Simulation summary

We ran r2SCAN+rVV10 on rev-vdW-DF2 geometries on an ordered monolayer of the carboxylic acid C11H5F17O2 (R-COOH → RCOO* + ½ H2, R = 1H,1H,2H,2H-perfluorodecyl) on bare W(110) substrate (2.36 molecules per nm², 1 per cell) (remark: not checked against measurements) and found that its reaction energy per molecule (from the uncoated surface and the gas, negative if favourable) is -3.06 eV and its work function of the uncoated surface is 5.01 eV.

When an ordered monolayer of the carboxylic acid C12H22O2 (R-COOH → RCOO* + H*, R = undec-10-enyl, H* on a surface anion) on bare monoclinic HfO2(-111) (2.29 molecules per nm², 1 per cell) is calculated with optB88-vdW on rev-vdW-DF2 geometries (remark: not checked against measurements), the reaction energy per molecule (from the uncoated surface and the gas, negative if favourable) is -3.72 eV.